Formula; Space group; Case; Theory; Remark; Result
ordered Ta0.375Nb0.625N; P-6m2; -; PET-OMAD-S (machine-learned potential); -; formation energy from the elements -1.32 eV atom⁻¹
BiZr8; I4/mmm; neutral point defect Bi_i, in the zirconium-rich limit, using a cell of 27 atoms; AM05; doubtful: it includes the strain energy of another functional's geometry; E_form 3.91 eV
Br3In; C2/m; two-dimensional structure, 3 monolayers; HSE06+D3; -; computed E_gap 3.99 eV
AlAuNb; I4mm; -; r²SCAN; -; "a-axis lattice constant 2.994 Å; unit-cell edge length c 11.08 Å; ρ 10.59 g/cm³; mean nearest-neighbor separation 2.724 Å; min. internuclear distance 2.675 Å"
Ag2SiTe3; Cmc21; -; SCAN; doubtful: it includes the strain energy of another functional's geometry; formation energy from the elements -0.05 eV atom⁻¹
OTi; P-62m; point defect Pb_Ti (3-fold site), 1 out of 18; PBEsol+DMFT; -; "largest local d moment surviving at long times in the paramagnet 0.083 Bohr magnetons; largest instantaneous d-shell moment m_inst 1.501 Bohr magnetons"
(0001) Au2Sn3 surface; P63/mmc; 13.1 Å thick; SG4; -; E_surf 0.67 J/m²
(100) AgCaS3Y surface; P21/m; 14.6 Å thick; r²SCAN; -; computed E_gap 1.25 eV
B2Fe3Pu; P6/mmm; -; GGA-PBEsol; doubtful; "a-axis lattice constant 5.101 Å; unit-cell edge length c 2.781 Å"
F3Tl; Pnma; -; HSE; -; computed E_gap 3.37 eV
H3I3N2; P21/m; neutral point defect v_I (site 2 of 3), 32-site supercell; HSE06+D3; -; "mean outward NN displacement Δr around the defect 0.365 Å; max. displacement of host atoms 0.403 Å"
(101) BGaTa4 surface; P4/mcc; 9.6 Å thick; SOGGA; -; workfunction 3.87 eV
CuPt4RhTi6; I4/mmm; -; r²SCAN; -; "ρ 11.42 g/cm³; mean nearest-neighbor separation 2.727 Å; a-axis lattice constant 3.970 Å; unit-cell edge length c 22.77 Å; average distance d_avg from Rh to the 12 nearest atoms 2.732 Å; average distance d_avg from Cu to the 12 nearest atoms 2.732 Å"
(110) In3Pt2Sr surface; Cmcm; 6.7 Å thick; r²SCAN; -; E_surf 0.71 J/m²
CoIr6Ru5; Immm; -; r²SCAN; -; formation energy from the elements -0.01 eV atom⁻¹
Hf3S4Se4Ti; Cm; two-dimensional structure, 2 monolayers; HSE03; -; IP 6.08 eV
Pt2Si2TiZr; R3m; -; HSE; -; electron effective mass m* 1.34 m_e
(100) ordered Ta0.5Nb1.5C surface; Pmn21; 6.1 Å thick; r²SCAN; -; E_surf 3.36 J/m²
Bi3GaO6; P21/c; -; r²SCAN; -; softest optical mode frequency at q = 0 (negative if unstable) -51.50 1/cm
Ag12MgSn3; P4/mmm; neutral point defect Mg_Ag (site 2 of 5), 32-site supercell; revTPSS; -; N(E) within ~0.4 eV of E_F 0.299 states/eV per atom
HfNb2Si2; -; (100) surface slab, film thickness ~10 Å, plane indexed on the ordered lattice, Ti replacing the outermost Nb atoms; GGA-PBEsol; -; workfunction 4.08 eV
Ni4RuSi10; C2/m; point defect Pt_Ni (site 2 of 2), 1 out of 12; GGA-PBEsol; -; substitutional energy -0.10 eV
BrNaO2S; P21/m; neutral point defect S_Br, 30-atom simulation cell, with respect to the elemental phases; r²SCAN; doubtful: it includes the strain energy of another functional's geometry; E_form 1.79 eV
(001) BHf surface; Cmcm; 9.6 Å thick; optB86b-vdW; -; workfunction 3.52 eV